First-principles data

| formula | case | method | remark | result |
|---|---|---|---|---|
| isolated slab with 8 metal-atom layers built from bulk ferroelectric Pca21 Hf0.5Zr0.5O2 in the (011) orientation | c is the polar axis, cation planes alternate between Hf and Zr, equilibrium in-plane lattice, areas of the original cut, nothing adsorbed, face names follow the as-cut polarization | r²SCAN+rVV10 | not checked against measurements; the film left that phase as it relaxed, and what it became depends on the search | mean bond length in cation plane 1 from the P+ surface 2.108 Å; mean bond length in cation plane 2 from the P+ surface 2.137 Å; mean bond length in cation plane 3 from the P+ surface 2.122 Å; mean bond length in cation plane 4 from the P+ surface 2.126 Å; mean bond length in cation plane 5 from the P+ surface 2.126 Å; mean bond length in cation plane 6 from the P+ surface 2.122 Å |
| free-standing (100) slab of monoclinic (P21/c) ZrO2 with 6 cation layers | adsorbate-free (2 × 1) surface unit cell | r²SCAN+rVV10 | not checked against measurements | average bond length in cation layer 1 from the surface (averaged over both surfaces) 2.086 Å; average bond length in cation layer 2 from the surface (averaged over both surfaces) 2.139 Å; average bond length in cation layer 3 from the surface (averaged over both surfaces) 2.144 Å |
| free-standing (010) slab of monoclinic (P21/c) HfO2 with 6 cation layers | adsorbate-free (1 × 2) surface unit cell | r²SCAN+rVV10 | not checked against measurements | average bond length in cation layer 1 from the surface (averaged over both surfaces) 2.078 Å; average bond length in cation layer 2 from the surface (averaged over both surfaces) 2.128 Å; average bond length in cation layer 3 from the surface (averaged over both surfaces) 2.118 Å |